First-principles data

Within rev-vdW-DF2, bilayer SnSe₂ (parallel, AbC BcA stacking) (sites labeled bottom to top, uppercase for anions and lowercase for cations) (remark: not checked against measurements; sensitive to the choice of valence shells) is found to have a relative stacking energy (AbC AbC taken as zero) of 37.02 meV per unit cell and a vdW gap d_vdW (atomic plane to atomic plane) of 3.120 angstrom.

a freestanding Hf₀.₅Zr₀.₅O₂ membrane with (101) faces and 8 cation layers, derived from the polar oIII polymorph (Pca2_1) (polar direction c, Hf/Zr/Hf/Zr plane sequence, per 37 Å² cell the positive face gains 1 F⁻ and the negative face has as many O replaced with F) was studied in HSE06 on r2SCAN+rVV10 geometries (remark: this method missed its lab check; the k-mesh can miss a band edge), where its ionization energy (IE) from the bulk VBM at the face with positive polarization charge equals 7.76 eV and its E_vac − E_VBM(bulk) at the negative polar surface equals 8.24 eV.

The reaction O-H* + B2H6 → O-BH2* + BH3* + H2 (with further changes of bonds) on amorphous SiO₂ with 4.1 OH per 100 Å² of surface (1.45 nm² supercell) was studied in r2SCAN+rVV10 (remark: not checked against measurements; one patch of a glass that a learned potential made; the slab has a lower form), where its E(separated products) − E(separated reactants), with the surface annealed equals -0.09 eV.

Within r2SCAN meta-GGA, substitutional N on the O site in the TiN(111)/m-HfO₂(001)/TiN(111) metal–insulator–metal stack (at interface 1, 1.1 Å away from the last atomic plane of the electrode, bonded to 2×Hf and 1×Ti, 6.3×10¹³ cm⁻²) (remark: one site in one model; the defect moves or rebonds away from this site; only its sign was checked against measurements) is found to have a shift in electron barrier height (positive if the EWF increases) of -0.02 eV.

The reaction [C4H10O3P]* + Mo(PhEt)2 → [C4H10O3P]Mo(PhEt)* + PhEt (Mo(PhEt)2 = bis(ethylbenzene)molybdenum) at a full inhibitor layer of butylphosphonic acid (bound by BuPO3H2 → PC4H10O3* + ½ H2; 5.9 per nm²) on bare Mo(110) (1.54 nm² cell, gas at 10 Pa) was studied in transition-state theory on rev-vdW-DF2//r2SCAN+rVV10 (remark: not checked against measurements; a structure isn't fully relaxed; from a constrained structure, not a true saddle; the final products' energy is unknown; with estimated vibrations), where its log10 of the net rate per site in s⁻¹ at 150 °C, ignoring competing reactions equals -85.7, its log10 of the net rate per site in s⁻¹ at 250 °C, ignoring competing reactions equals -69.7 and its log10 of the net rate per site in s⁻¹ at 350 °C, ignoring competing reactions equals -58.8.

Within PBE0-D3(BJ)//ωB97X-D3(BJ), the gas-phase dissociation SbH2Ph → SbHPh + H (remark: not checked against measurements) is found to have a D_0 of 2.62 eV.

Within RPBE//rev-vdW-DF2, surface-bound CO on the mixed Hf/N-terminated (100) plane of HfN (surface cell area 1.03 nm²) (remark: not checked against measurements; the surface itself rearranges; at best metastable in rev-vdW-DF2; a forced packing, past saturation; the program warned about an electronic state) is found to have an average E_ads at 15.6 adsorbates/nm², negative for exothermic adsorption of 0.02 eV.

The reaction Ru(EtCp)2 → C14H17Ru* + H* (by C-H scission; Ru(EtCp)2 = bis(ethylcyclopentadienyl)ruthenium) at a full inhibitor layer of butylphosphonic acid (bound by BuPO3H2 → PC4H10O3* + ½ H2; 5.4 per nm²) on bare copper(111) (cell footprint 1.48 nm², gas pressure set to 10 Pa) was studied in transition-state theory on rev-vdW-DF2//r2SCAN+rVV10 (remark: not checked against measurements; a surface atom is drawn up, over an unknown barrier; from a constrained structure, not a true saddle; with estimated vibrations), where its Arrhenius E_a of the reaction from the adsorbed state at 250 °C equals 3.18 eV, its common logarithm of the forward reaction rate coefficient (per second, from the adsorbed state) at 250 °C equals -16.7 and its log10 γ (γ = reaction probability per collision) at 250 °C equals -31.0.

*H₂O + *I → *HI + *OH on W(110) was studied in rev-vdW-DF2 (remark: not checked against measurements), where its reaction energy at infinite separation of the adsorbed species equals 1.08 eV.

Within RPBE ΔSCF on r2SCAN+rVV10 geometries, a surface Al atom (bonded to 6 Ru and 3 Al, and to Ti of the adsorbate; 0.1 Å below the adsorbate-free surface's top heavy atom; one of 2 alike) beside reacted TiBr4 (split into Br3Ti (on Al and Ru) and Br (on Ru)) on clean (110)-oriented RuAl surface (θ = 1.00 nm⁻²) (remark: its lab check passed, but had no case like this; other products may be lower) is found to have a binding energy offset of the aluminum 2p3/2 photoemission peak from the substrate's own peak of 0.26 eV.

MoOI₃* → MoOI₂* + I* on the Si-terminated tetragonal MoSi₂(112) surface was studied in r2SCAN+rVV10//rev-vdW-DF2 (remark: this method puts whole depositions too far uphill), where its reaction energy at infinite separation of the adsorbed species equals -0.53 eV.

the elementary step CH₃Cl* → CH₃* + Cl* over the silicon-terminated (021) facet of C49-phase TiSi₂ (axis convention a < c < b) was studied in harmonic transition-state theory on rev-vdW-DF2 (remark: this method missed its lab check on barriers), where its base-10 logarithm of the forward reaction rate constant in s⁻¹ at 200 °C equals 8.3, its base-10 logarithm of the forward reaction rate constant in s⁻¹ at 300 °C equals 9.0, its base-10 logarithm of the forward reaction rate constant in s⁻¹ at 400 °C equals 9.6, its log10 k_b (s⁻¹ per site, unit coverages) at 300 °C equals -9.3 and its log10 γ at 300 °C, γ = reaction probability per gas-surface collision equals -3.0.

An O atom (bonded to 1 In, 1 Ga and 2 Zn at 1.86 to 2.16 Å) in low-density amorphous InGaZnO₄ (5.53 g/cm³) (non-defective cell, melt-quench realization 4) was studied in r2SCAN meta-GGA (remark: such values missed their lab check; a learned potential made the glass), where its ¹⁷O QCC (C_Q) equals 3.22 MHz and its EFG tensor asymmetry equals 0.72.

The band of the antisymmetric N-H stretch of hydrogen-bonded NH2 bonded to Si (one mode per cell) at the reacting site after the step N-H* + MoCl5 → N-MoCl4* + HCl on β-phase Si₃N₄ (0001) surface with areal densities of 6.0 NH₂/nm² and 6.0 NH/nm² (cell area 1.5 nm²) was studied in r2SCAN+rVV10 (remark: the product may have lower forms), where its mean internuclear distance r of the bonds taking part in the stretch equals 1.013 angstrom, its bond-parallel Cartesian force constant k_∥ between the two bonded atoms equals 40.9 eV/Å² and its hydrogen-bond length from H to Cl or N equals 2.27 Å.

the gas-phase DEA channel InCl₃(NH₃) + e⁻ → InCl₃⁻ + NH₃ was studied in CCSD(T)//ωB97X-D3(BJ) (remark: not checked against measurements), where its thermochemical threshold E_th(0 K) equals -1.17 eV.

the appearance of O⁺ from gaseous OsOF₂ under electron impact (co-products: OsF₂ + 2 e⁻) was studied in PBE0-D3(BJ)//ωB97X-D3(BJ) (remark: not checked against measurements), where its thermochemical threshold E_th(0 K) equals 19.22 eV.

An In atom (neighbours O at 2.05, 2.13, 2.15, 2.17, 2.23 and 2.63 Å; nearest metal Ga at 3.12 Å; 3.2 Å from the defect) at interstitial H (charge 0; as H on metal; nearest metals Zn at 1.8 Å, Ga at 2.2 Å, In at 3.2 Å, In at 3.3 Å and Ga at 3.3 Å) in amorphous In-Ga-Zn oxide (In:Ga:Zn = 1:2:1) was studied in LAK on r2SCAN geometries (remark: a learned potential made the glass; the structure isn't a minimum in HSE06; this form is never the stable one in HSE06), where its l = 0 component of the spin population in the atom's PAW augmentation sphere equals -0.001 electrons, its p-orbital spin population in the atom's PAW sphere equals -0.001 electrons and its local d spin magnetization in the PAW sphere equals 0.000 electrons.

Within r2SCAN with HSE06 band edges + a polaron self-interaction correction, interstitial K (Kᵢ) in polar orthorhombic ZrO₂ (remark: a lower state may be missing; the carriers may be the host's own; such peaks were too low in GaN) is found to have a vertical emission energy for radiative hole capture by the 0 state of 3.22 eV.

An O atom (bonded to 1 Ga and 2 Zn; 3.35 Å from the defect) at an O vacancy holding one H (charge +1; as H on metal; the missing O was bonded to 1 In and 3 Zn; nearest metals Zn at 1.7 Å, Zn at 1.9 Å, In at 2.2 Å, Zn at 2.5 Å and Ga at 3.6 Å) in amorphous oxide with a metal composition of In:Ga:Zn = 1:1:4 was studied in HSE06 on r2SCAN geometries (remark: such values missed their lab check; a learned potential made the glass), where its ¹⁷O QCC (C_Q) equals 5.07 MHz.

Within transition-state theory on HSE06-D3(BJ)//r2SCAN+rVV10, the reaction [C5H7O2]* + MoCp2H2 → H* + [C5H7O2]MoH(C5H5)2 (MoCp2H2 = bis(cyclopentadienyl)dihydridomolybdenum) at a full inhibitor layer of acetylacetone (enol) (bound by Hacac + OH* → C5H7O2* + H2O; 3.6 per nm²) on amorphous Al₂O₃ with 7.2 OH per 100 Å² of surface (cell footprint 1.11 nm², gas pressure set to 10 Pa) (remark: not checked against measurements; from a constrained structure, not a true saddle; one patch of a glass that a learned potential made; the slab has a lower form; with estimated vibrations) is found to have a common logarithm of the forward reaction rate coefficient (per second, from the adsorbed state) at 250 °C of -73.8.

gaseous AlH2(NH2) (name: amidodihydridoaluminium) was studied in binary-encounter-Bethe (BEB) theory on Hartree-Fock orbitals with an ωB97M-V threshold (remark: not checked against measurements), where its Maxwellian-averaged ionization rate coefficient at an electron temperature of 2 eV equals 1.8e-16 m³/s, its Maxwellian-averaged ionization rate coefficient at an electron temperature of 3 eV equals 1.5e-15 m³/s, its Maxwellian-averaged ionization rate coefficient at an electron temperature of 5 eV equals 9.9e-15 m³/s and its Maxwellian-averaged ionization rate coefficient at an electron temperature of 10 eV equals 4.9e-14 m³/s.

Within DFT-LDA, wurtzite GaN with 25% Zn and 25% Hf on the cation sublattice (zero stress, single Ga₂₄Zn₁₂Hf₁₂N₄₈ SQS, lowest-energy unconstrained switching path found, 48 f.u. reversed) (remark: not checked against measurements) is found to have a polarisation switching barrier of 76.0 meV per formula unit.

the appearance of Cl⁺ from gaseous MgFCl under electron impact (co-products: MgF + 2 e⁻) was studied in ωB97M-V//ωB97X-D3(BJ) (remark: not checked against measurements), where its thermochemical threshold E_th(0 K) equals 17.78 eV.

Within r2SCAN+rVV10, the reaction Ti-O + H2 → Ti-H + H-O of one molecule with one Ti-O bond in glassy TiO₂ (for one 1.92 Å Ti–O linkage taken as typical, its attacked Ti starting with 6 bonds to O and its outgoing O with 3 to Ti at 102° and 160° to the linkage, once the molecule has reacted) (remark: a learned potential made the glass; other bonds change too; reducing the cations instead may be far more favourable; the attacked bond doesn't fully break) is found to have an attacked-Ti Bader charge of 2.25 e, a q_Bader(leaving O) of -1.30 e, an atoms-in-molecules (AIM) net charge of the molecule's attacking hydrogen of -0.33 e and an atoms-in-molecules (AIM) net charge of the transferred hydrogen of 0.64 e.